- one Sr atom on free-standing monolayer 1T-HfS2 with one S vacancy in the upper face, at the transition state for passing through: r2SCAN+rVV10 (remark: the path didn't fully converge) Δz from the sheet mid-plane (positive upward) 1.77 Å, QTAIM charge of Sr 1.56 e, m_Hirshfeld(Sr) 0.01 μ_B, spin moment of the whole cell (N↑ − N↓) 0.0 μ_B, minimum Sr–S distance 2.85 Å, minimum Sr–Hf distance 3.35 Å
- one F atom on suspended monolayer hexagonal BN with a 21.8° tilt boundary composed of pentagon and heptagon rings that has N–N bonds, from-below landing site, relaxed defect with distinguishable upper and lower sides: r2SCAN+rVV10 z − z_mid (height above the sheet's mid-plane) -1.96 Å, QTAIM charge of F -0.85 e, local magnetic moment of F (PAW sphere) 0.02 μ_B, distance from the guest F to the nearest B atom in the sheet 1.41 Å, maximum displacement of the membrane atoms 0.59 Å, magnetic moment from the integrated net spin density 1 μ_B